With r2SCAN+rVV10, we obtain for monoclinic TeSe$_{2}$ (#5) (at 300 kelvin) a frequency below which heat is carried in 100 nm grains (50%) of 39 cm-1 and a frequency below which heat is carried in 100 nm grains (90%) of 90 cm-1.
With r2SCAN+U+rVV10, we obtain for rhombohedral Mn$_{3}$CoO$_{8}$ (#166) (at 300 kelvin) a frequency below which heat is carried in 100 nm grains (50%) of 170 cm-1 and a frequency below which heat is carried in 100 nm grains (90%) of 325 cm-1.